crystal	space group	case	method	remark	result
elementary step *CuI → *Cu + *I on the Al-terminated (001) surface of θ-phase CuAl2	-	-	rev-vdW-DF2	this method puts whole depositions too far uphill; the surface itself rearranges	ΔE_r (each adsorbed species calculated separately) 0.22 eV
clean (110) facet of Mo	-	reaction MoO2Cl2 → MoO2Cl* + Cl* at a full inhibitor layer of N,N-dimethylaniline (bound by PhNMe2 → C8H10N* + ½ H2; 2.0 per nm²), less one molecule per cell,, 1.54 nm² slab cell, gas phase at 10 Pa	transition-state theory on optB88-vdW//r2SCAN+rVV10	not checked against measurements; a lower path may exist; from a constrained structure, not a true saddle; its electronic state is in doubt; the top may be a constrained point on the way into the layer; with estimated vibrations	common logarithm of the net per-site reaction rate in s⁻¹ at 250 °C, competition from other reactions ignored -19.1; common logarithm of the net per-site reaction rate in s⁻¹ at 400 °C, competition from other reactions ignored -11.8; common logarithm of the net per-site reaction rate in s⁻¹ at 550 °C, competition from other reactions ignored -7.1
OH(a) → H(a) + O(a) dissociation step on the Al/Sc-terminated Al3Sc(111) facet	-	-	rev-vdW-DF2	this method missed its lab check	transition-state energy relative to the adsorbed reactant 0.89 eV
transition state for H penetration into the Rh(100) surface	-	1.7 × 10¹⁴ H atoms/cm², between the preferred adsorption site and the preferred site up to 2.15 Å below the surface	rev-vdW-DF2	-	largest shift in a host atom's position 0.34 Å; host-lattice strain energy 0.46 eV
CHOH* → CH* + OH* on Si-terminated tetragonal MoSi2(112)	-	-	r2SCAN+rVV10//rev-vdW-DF2	the same calculation in rev-vdW-DF2 missed its lab check; the surface itself rearranges	transition-state energy relative to the adsorbed reactant 0.60 eV
product complex of the gas-phase reaction HfCpCl3 + Si(CH3)(OSiH3)3 → Hf(CH3)Cl3 + Si(OSiH3)3(cyclo[CHCHCHCHCH])	-	singlet; second reactant: a molecular model of a methyl; surface modeled: a low-k organosilicate	ωB97M-V//ωB97X-D3(BJ)	not checked against measurements	relative enthalpy at 298 K (vs. separated reactants) 125.7 kJ/mol
Y/W co-substituted Pca2₁ Hf0.5Zr0.5O2 (Y on 12.5% of cation sites, W on 6.25% of cation sites)	-	unstressed, disorder represented by a single Hf13Zr13Y4W2O64 quasirandom cell	DFT-r2SCAN	not checked against measurements	K_VRH 180 GPa; Hill average of the shear modulus, μ_H 95 GPa
clean silicon (001) surface with a 2×1 reconstruction	-	neutral P atom on Si's site, in-plane supercell area 2.36 nm²	r2SCAN+rVV10	-	average P–host bond length in the topmost atomic layer 2.31 Å; bond length averaged over all bonds from a second-atomic-layer P atom to the host lattice 2.33 Å; mean length of the P atom's bonds to the host (in the third atomic layer (between the dimer rows)) 2.37 Å; mean length of the P atom's bonds to the host (in the third atomic layer (under a dimer row)) 2.31 Å; mean length of the P atom's bonds to the host (in the fourth atomic layer (between the dimer rows)) 2.37 Å; mean length of the P atom's bonds to the host (in the fourth atomic layer (under a dimer row)) 2.32 Å
silicon-I	-	divacancy (VSi–VSi), charge +1, spin 1/2, about C2h symmetry, nucleus: Si with 4 Si at 2.36 Å, 5.88 Å from the atom with the most spin, mean of 2 alike	PBEsol on HSE06 geometries	the ground state is unsure; not the lowest state that a search found; the isotropic part lacks core polarization	²⁹Si isotropic hf coupling (A_xx + A_yy + A_zz)/3 -10.4 MHz; anisotropic part b of the silicon-29 hyperfine interaction (where A∥ = a + 2b) -0.75 MHz
GaN (gallium nitride)	P63mc, hexagonal	wurtzite-type, sheared along [0001] on (10-10) with the remaining stresses relaxed to zero	DFT-r2SCAN	not checked against measurements; approximate; only a few wavevectors were tested	Cauchy stress at the first lattice instability (elastic type) 27.1 GPa; γ_eng at first instability 32.5 %
quartz (silica)	P3221, trigonal	P–Ge defect pair (PSi–GeSi), charge 0, spin 1/2, about C1 symmetry, nucleus: O with 1 Si at 1.60 Å and 1 Ge at 1.78 Å, 1.78 Å from the atom with the most spin, the lower in isotropic coupling's size of 2 such	DD-PBE0 on HSE06 geometries	this charge is never the stable one	¹⁷O isotropic hyperfine coupling constant -65.0 MHz; ¹⁷O dipolar hyperfine coupling T (A∥ = a_iso + 2T) -7.32 MHz; C_Q(¹⁷O) -6.20 MHz; ∫(ρ↑ − ρ↓) dV over the atom's Voronoi cell 0.044 electrons
a-InGaZnO4 model prepared by cooling at 3 K/ps	-	In atom (bonded to 5 O at 2.08 to 2.39 Å), quenched, defect-free, sample ID 3	LAK on r2SCAN geometries	such values missed their lab check, which had only other elements; a learned potential made the glass	QCC C_Q for In-115 175 MHz
diamond (carbon)	-	H–vacancy defect pair (H(i)–V(C)), charge -2, spin 1/2, about Cs symmetry, nucleus: C with 4 C at 1.51 to 1.56 Å, 1.51 Å from the atom with the most spin, mean of 2 alike	DFT-HSE06	-	carbon-13 contact hyperfine coupling -8.01 MHz; dipolar part of the ¹³C hyperfine interaction, (A∥ − A_iso)/2 1.82 MHz; ∫(ρ↑ − ρ↓) dV over the atom's Voronoi cell 0.007 electrons; net s-electron spin within the atom's projector augmented-wave sphere -0.001 electrons; site-projected net spin of p character (PAW sphere) -0.004 electrons
a bilayer of α-In2Se3-type Ga2Se3 (fourfold side down) midway between AbBcA BcCaB and AbBcA CaAbC stacking	-	sites lettered from the bottom, anions in capitals	HSE06-D3(BJ) on r2SCAN+rVV10 geometries	not checked against measurements; sensitive to the layer spacing, which this method didn't relax	energy relative to AbBcA BcCaB stacking 29.13 meV per unit cell
sapphire (aluminum oxide)	-	vacancy–Ga defect pair (VO–GaAl), charge 0, atom: Al with 5 O at 1.85 to 1.96 Å, 1.9 Å from the defect	DFT-r2SCAN	-	ground-state q_Bader(Al) 2.44 e; defect-induced change in the Bader charge on aluminum -0.08 e
amorphous oxide with a metal composition of In:Ga:Zn = 2:1:3	-	12 Ga atoms, quenched, defect-free, sample ID 2	r2SCAN with semicore states	such values missed their lab check; a learned potential made the glass	mean absolute ⁷¹Ga quadrupolar coupling constant C_Q over all sites 15.0 MHz; mean absolute value of C_Q (eQV_zz/h) for ⁷¹Ga in the 9 GaO4 units 13.3 MHz; mean absolute value of C_Q (eQV_zz/h) for ⁷¹Ga in the 3 GaO5 units 20.2 MHz
TiC (titanium carbide)	Fm-3m, cubic	interstitial Co (Co(i))	DFT-r2SCAN	-	net Bader charge of cobalt 0.26 e; μ(Co) 1.20 Bohr magnetons; relaxation volume 17.1 Å^3; nearest Co–C separation 1.91 Å; nearest Co–Ti separation 2.18 Å
gaseous SnCl(NMe2)2	-	name: chlorobis(dimethylamido)tin	ωB97M-V//ωB97X-D3(BJ)	not checked against measurements; spin-contaminated	IE_v 7.41 eV
gaseous CoS⁺	-	quintet, cation of: cobalt monosulfide	B2GP-PLYP-D3(BJ)//ωB97X-D3(BJ)	the singlet is spin-contaminated, so the true gap may differ much	electronic energy of the singlet state with respect to the quintet state 0.65 eV
zinc-blende SiGe	F-43m, cubic	silicon–germanium divacancy (VSi–VGe), an ordered alloy, charge -1, spin 1/2, about C1 symmetry, nucleus: Ge with 3 Si at 2.41 to 2.49 Å, 3.61 Å from the atom with the most spin	PBEsol on HSE06 geometries	the ground state is unsure; sensitive to the k-mesh; rough, as it's sensitive to the k-mesh; the isotropic part lacks core polarization	⁷³Ge isotropic HF parameter a -150 MHz; ⁷³Ge dipolar hyperfine constant T (A∥ = a_iso + 2T) -6.03 MHz
N2H4(ads) on clean Ru(0001)	-	molecular adsorption, coverage 0.99 nm⁻²	rev-vdW-DF2	-	shortest adsorbate–surface N–Ru distance 2.19 Å
wurtzite aluminum nitride	P63mc, hexagonal	Al-site vacancy (VAl), net magnetization 3 μB (q = 0), 2 μB (q = -1)	HISS	such barriers missed their lab check, and real ones can be far lower	ΔE_b for h⁺ capture (Marcus), initial charge state -1 0.79 eV
hydroxylated m-ZrO2(-111) surface (4.5 bridging OH/nm²)	-	dicarbonyl(methylcyclopentadienyl)(nitrosyl)molybdenum adsorbed, in-plane cell area 1.33 nm²	optB88-vdW//r2SCAN+rVV10	not checked against measurements	adsorption energy for molecular (undissociated) adsorption, negative if favourable -1.08 eV
surface-hydroxylated m-HfO2(-111) (2.3 OH_t and 2.3 OH_br per nm²)	-	C atom (bonded to H and 2 C; one of 5 alike) of intact adsorbed SiPh(OMe)3, θ = 0.76 nm⁻²	HSE06 ΔSCF on r2SCAN+rVV10 geometries	not checked against measurements	core-level C 1s binding-energy shift (relative to C bonded to H and 2 C in gaseous SiPh(OMe)3, 1.39 and 1.39 Å from its heavy neighbours) -0.79 eV